Q: What does r²SCAN give for Ba3In2O5Cl2 [I4/mmm]?
A: The formation enthalpy is -2.52 eV atom⁻¹.

Task: estimate the r²SCAN result for CdInGaSe4 [I-4].
Answer: ρ_calc 5.30 g/cc and cohesive energy per atom 3.08 eV atom⁻¹

Task: estimate the r²SCAN result for Sc2ZrAl2C3O2 [R3m].
Answer: ρ_calc 4.21 g/cc, cohesive energy per atom 6.64 eV atom⁻¹ and DOS at the Fermi level 0.045 per eV per atom

Task: estimate the r²SCAN+D4 result for Ga2ICl7 [C2].
Answer: formation enthalpy -1.10 eV atom⁻¹